DFT results

Within r²SCAN, C hopping between interstitial positions in wurtzite zinc oxide (q = +4) (remark: this method missed its lab check) is found to have an energy barrier for diffusion within the (0 0 1) plane of 1.48 eV.
Within r2SCAN with HSE06 band edges, a Si substitutional on Sb (SiSb) in Mg2GaSbN4 (space group #31) (assuming phase equilibrium with the bulk decomposition products) (remark: further charges may be stable) is found to have a ΔH_f (E_F = E_VBM + E_g/2) of 1.75 eV.